Calculated properties

We ran r²SCAN+U and HSE06 on triclinic BaTaV$_2$O$_8$ [P1, no. 1] (remark: signs depend on the cell's orientation) and found that its piezoelectric constant e$_{11}$ is 1.12 C/m2, its piezoelectric constant e$_{12}$ is -0.77 C/m2, its piezoelectric constant e$_{13}$ is 0.12 C/m2, its piezoelectric constant e$_{14}$ is 0.12 C/m2, its piezoelectric constant e$_{15}$ is 1.44 C/m2 and its piezoelectric constant e$_{16}$ is -1.47 C/m2.